Computed values

Neutral antisite Sb on the Te sublattice (SbTe) (site 2 of 3) in a sheet of S1 Sb4 Te5 (40 atoms/cell) was studied in PBEsol, where its vertical height h between the lowest and highest atoms equals 7.385 Å, its average outward displacement of the defect's nearest neighbors equals -0.081 Å and its maximum host-atom displacement equals 0.096 Å.

A two-dimensional crystal of Cl1 H1 Lu1 in R-3m (3-layer) was studied in r2SCAN+D3(BJ), where its vertical height h between the lowest and highest atoms equals 23.84 Å.